## ClF3Re [No. 2]
r2SCAN+rVV10 results
magnetic moment: 0.00 μB/atom

## Cl6Cs2PuSr [No. 59]
r2SCAN+U results
magnetic moment: 0.60 μB/atom

## Os2Yb [No. 194]
r²SCAN results
magnetic moment: 0.00 μB/atom

## Ba4NpO12Pu3 [No. 148]
r2SCAN+U results
magnetic moment: 0.45 μB/atom

## AsCl6CuTl [No. 5]
r2SCAN+rVV10 results
magnetic moment: 0.00 μB/atom

## Cl6LiNaRe [No. 163]
r²SCAN results
magnetic moment: 0.00 μB/atom

## Na4NiO6Rh [No. 5]
r2SCAN+U results
magnetic moment: 0.08 μB/atom

## Ni2RuTa [No. 139]
r²SCAN results
magnetic moment: 0.29 μB/atom

## CoRh2Zr6 [No. 38]
r²SCAN results
magnetic moment: 0.00 μB/atom

## Fe2PdAu [P4/mmm]
r²SCAN results
magnetic moment: 1.66 μB/atom

## Sr2Ir3PtSn4 [P-4m2]
r²SCAN results
magnetic moment: 0.00 μB/atom

## Mn2S4Tl [No. 10]
r²SCAN results
magnetic moment: 1.00 μB/atom

## As2HfMnO8 [No. 119]
r2SCAN+U results
magnetic moment: 0.00 μB/atom

## Ni3PtSi4Y2 [No. 115]
r²SCAN results
magnetic moment: 0.06 μB/atom

## Pd2Ti3 [No. 123]
r²SCAN results
magnetic moment: 0.10 μB/atom

## Fr2I6LiPu [No. 225]
r2SCAN+U results
magnetic moment: 0.50 μB/atom